beta-molybdenum monoboride(100) surface in Cmcm, No. 63, 6.3 Å film by GGA-PBEsol => average DOS within approximately ±0.2 eV of the Fermi level 0.712 states/eV per atom
La2NbO5 in I4/m, No. 87, substitutional sulfur on the oxygen site (next to 4 La), 1 in 20 by DD-PBE0 => calculated max. energy gap near EF 2.966 eV, calculated highest occupied to lowest unoccupied eigenvalue gap 2.966 eV
Hf3Ti2C2N3(010) surface in Imm2, No. 44, 8.9 Å film by r2SCAN+SOC (remark: doubtful: it includes the strain energy of another functional's geometry) => E_surf 1.62 J/m2
InSiTe3 in P-31m, Rh substituting for Te, 5.56% Rh by r2SCAN+D3(BJ) => calculated max. energy gap near EF 0.573 eV, calculated highest occupied to lowest unoccupied eigenvalue gap 0.000 eV
Ta5C2N3 in Cm, neutral Ta vacancy (site 1 of 5), 30-atom cell, from the pure elements by r²SCAN => formation energy E_f 3.83 eV
Ga2Al2PSbAs2 in Pm, No. 6 by GAM => calculated bandgap 0.54 eV
MgSn2 in R32, No. 155, substitutional indium on the magnesium site, 1 in 8 by N12-SX (remark: doubtful) => average DOS within approximately ±0.4 eV of the Fermi level 0.350 states/eV per atom
K2HfH6 in P-62m, No. 189 by revTPSS (remark: doubtful: it includes the strain energy of another functional's geometry) => formation energy per atom -0.40 eV atom⁻¹